orthorhombic Ti₃SiN (space group Cmcm, No. 63)
functional: r²SCAN
bulk modulus: 189 GPa

trigonal Mg₂Al₂Te₂Se₃ (space group P-3m1, No. 164)
functional: an optimally tuned hybrid (PBE-based)
tuned share of exact exchange at short range: 36.6 %
spread of the Wannier function that it's tuned on: 2.51 Å²

TaI2Cl2 (space group Immm)
functional: strained cells' levels (r²SCAN, without spin-orbit coupling)
holes' deformation potential: 1.3 eV

monoclinic Cu₂MgGeTeSe₃ (space group Cm, No. 8)
functional: r²SCAN
lattice thermal conductivity in its best direction at 300 K by the Boltzmann equation in r2SCAN: 4.75 W/(m K)